First-principles data

Q: What does AM05 give for Mg4SiGeO8 [No. 82]?
A: The electron band mass is 0.39 m₀.

Task: estimate the DFT-LDA result for CsAgC2 [P4/mmm].
Answer: calculated energy gap 2.01 eV

Task: estimate the DFT (r2SCAN) result for ZnMgGeSeS3 [No. 1].
Answer: static relative permittivity 8.2

Task: estimate the hybrid DFT (HSE06) result for AlZr6Ag [No. 123].
Answer: single-crystal elastic constant C33 147.2 GPa, single-crystal elastic constant C44 50.17 GPa, Poisson's ratio from the Hill-averaged bulk and shear moduli 0.312, polycrystalline longitudinal sound velocity 4.868 km/s, transverse acoustic velocity v_T in polycrystalline form 2.542 km/s and Debye temperature Θ_D from the average sound velocity 306.4 K

Task: estimate the DFT (r2SCAN) result for TlMoOCl4 [No. 5] (under biaxial strain of -1.5% in the (100) plane).
Answer: maximum local spin moment 0.469 μ_B

Q: What does hybrid DFT (HSE06) give for PdTiAs [No. 189] (remark: doubtful)?
A: The E_f is -0.92 eV/atom.

Q: What does GFN1-xTB (tight binding) give for ordered AlP0.6As0.4 [No. 44] (remark: without LO-TO splitting)?
A: The maximum zone-center phonon frequency (no LO-TO splitting) is 415 1/cm.

Task: estimate the PET-OMat-S (machine-learned potential) result for IrCoYGe2 [No. 119] (remark: without LO-TO splitting).
Answer: maximum zone-center phonon frequency (no LO-TO splitting) 279 1/cm

Q: What does MS1 give for GaCu2AgO4 [No. 121]?
A: The maximum local spin moment is 0.696 μ_B.

Q: What does DFT (PBEsol) give for ZnAl3Ca [No. 107]?
A: The E_f is -0.27 eV/atom.

Task: estimate the AM05 result for Y2CdSiO6 [No. 148].
Answer: V/N 11.7 Å3/atom

Task: estimate the hybrid DFT (HSE06) result for InNi3N [No. 221].
Answer: lowest optical-branch frequency at the BZ center (negative for an imaginary mode) 152.7 1/cm

Q: What does DFT (r2SCAN) give for Al2Ga2In3As7 [No. 160]?
A: The V/N is 25.2 Å3/atom.

Q: What does hybrid DFT (HSE06) give for Hf3Ba4O10 [No. 139] ([100], [001] shear strain component = +1.5%) (remark: without LO-TO splitting)?
A: The maximum zone-center phonon frequency (no LO-TO splitting) is 713 1/cm.

Q: What does TM give for ReV2 [No. 164]?
A: The E_f is -0.33 eV/atom.

Task: estimate the DFT-LDA result for orthorhombic silicon diselenide (pressurized to 0.5 GPa).
Answer: calculated energy gap 1.35 eV
In experiments on SiSe2 (phase not stated) at ambient pressure, the band gap is 2.4 eV.